interstitial O in amorphous In-Ga-Zn oxide (In:Ga:Zn = 1:2:1), at a site where it rests at charge 0 as a peroxide ion, with O bonded to Zn at 2.03 Å, In at 2.17 Å, and O bonded to In at 2.18 Å, In at 2.25 Å, In at 2.52 Å by HSE06 (relaxed in HSE06) (remark: a learned potential made the glass; not checked against measurements, and a related check on crystals missed; the RPA puts such levels lower in energy; one site in one model) → (0/2-) transition level below the conduction band 1.46 eV
O vacancy in amorphous In–Ga–Zn–O with a cation ratio In:Ga:Zn of 4:2:3, 168-atom model no. 1 by HISS (remark: a learned potential made the glass; not checked against measurements; corrected for the glass's own relaxation) → +2/0 transition level depth below the conduction band edge, from the global-minimum site of each charge state -0.24 eV